At the r2SCAN level, Ca5SrO6 (#12) shows an orientationally averaged effective hole mass (harmonic average) of 0.887 mₑ.

According to LDA, chalcopyrite SnCdAs2 (remark: without LO-TO splitting) has a highest phonon wavenumber at q = 0 (without LO–TO splitting) of 227 cm⁻¹.

According to PBEsol, MnNi (#166) has a formation energy per atom of 0.00 eV/atom.

According to r2SCAN, ScBaS2F (#123) has an orientationally averaged effective hole mass (harmonic average) of 0.535 mₑ.

According to HSE06, Zn2Cd2STe2Se (#6) has a ρ of 5.345 g/cm³, an average nearest-neighbor distance of 2.531 angstrom, a lattice parameter along the a axis of 7.461 angstrom, a cell length b of 4.289 angstrom, a cell length c of 7.467 angstrom and a β (conventional cell) of 110.2 °.

At the r2SCAN level, Ag2InScSe3S (P1) (remark: without LO-TO splitting) shows a highest phonon wavenumber at q = 0 (without LO–TO splitting) of 342 cm⁻¹.

At the r2SCAN level, V2TiZrN4 (#47) shows an average volume per atom of 9.8 Å³ per atom.

At the r2SCAN+rVV10 level, GaCa3O (#221) (under biaxial strain of +0.8% in the (001) plane) (remark: doubtful: the k-mesh, or the interpolation on it, may be too coarse) shows an average volume per atom of 21.9 Å³ per atom.

According to HSE06, In6Ir (#123) (remark: without LO-TO splitting) has a highest phonon wavenumber at q = 0 (without LO–TO splitting) of 158 cm⁻¹.

According to r2SCAN, gamma-Ni2SiO4 has a lowest optical phonon frequency at Γ (imaginary shown as negative) of 168.4 cm⁻¹.

At the DD-PBE0 level, Mg2Hg2S3Se (P3m1) (on the lattice of Mg2Cd2S3Se) shows a calculated lowest direct bandgap of 1.314 eV.

At the LDA+U level, Gd2Rh6BC (Fm-3m) shows a density of states within about 0.2 eV of the Fermi energy of 0.533 states/eV per atom, a spin polarization ratio near the Fermi energy of 4.46 % and a max. atomic spin moment ms of 6.897 μB.